First-principles data

crystal & space group & system & method & result \\
\hline
tetragonal Zn7AgSr2 & #115 & - & DFT-r2SCAN & energy of formation -0.23 eV per atom \\
Hf6N & P-31m & - & DFT-r2SCAN & elongation of the equilibrium shape 1.12; flatness of the equilibrium shape 1; share of the equilibrium shape on its main form of face 29 %; mean surface energy of the equilibrium shape 2.077 J/m²; formation energy of a 5 nm particle -0.280 eV per atom; sphericity of the equilibrium shape 0.95 \\
monoclinic Zn3AgBa2 & #8 & (10-1) surface plane & DFT-r2SCAN & surface energy 0.40 J/m² \\
triclinic Ca11CdO12F12 & #1 & - & DFT-HSE06 & calculated band gap with spin-orbit coupling 5.03 eV \\